compound; symmetry; functional; formation energy per atom [eV atom⁻¹]
Sn₃O₂Br₂; No. 11; r2SCAN+rVV10; -1.12